Simulation summary

With DFT-r2SCAN, we obtain for a complex of C-site B and Si-site vanadium in 4H-silicon carbide (4H polytype, charge 0, on the C site with 4 Si at 1.89 Å and the Si site with 4 C at 1.88 to 1.89 Å, atom: B with 1 V at 1.94 Å and 3 Si at 1.95 Å, part of the defect) a QTAIM atomic charge of B in the ground state of -2.02 e.